{"formula": "reduced-density amorphous InGaZnO4 (ρ = 5.24 g cm⁻³)", "case": "O atom (bonded to 2 In, 1 Ga and 1 Zn; 2.67 Å from the defect) at an O vacancy holding one H (charge -1; as H on metal; the missing O was bonded to 1 In, 1 Ga and 1 Zn; nearest metals Ga at 1.8 Å, Zn at 2.1 Å, In at 2.3 Å, Zn at 2.9 Å and Zn at 3.2 Å)", "xc": "r2SCAN", "remark": "not checked against measurements; a learned potential made the glass; it may ionize in a larger cell; metals trap two of the electrons, and in HSE06 such forms are almost never as stable as charge +1; without the cell's charged background, about 0.2 eV higher per unit of positive charge; with the core hole its sign may differ", "initial-state O 1s binding-energy shift (relative to its element's mean in the defect-free film) [eV]": -0.03, "initial-state O 1s binding-energy shift (relative to the same atom without the defect) [eV]": -0.13}